formula  system  method  remark  segregation energy from its most stable site in bulk Ru (negative if bound) (mean per solute atom) [eV]
O at the 70° (10 6̄ 4̄ 1)/(8 6̄ 2̄ 9̄) asymmetric GB in hcp Ru  lowest arrangement found, 1.99 solute atoms per nm²  r²SCAN  not checked against measurements; the solute changed the boundary's structure  -2.72